Calculated properties

Calculations on monoclinic ordered Ga₀.₂₅Al₀.₇₅N (Cm) with r²SCAN yield a volume of 10.6 Å³/atom.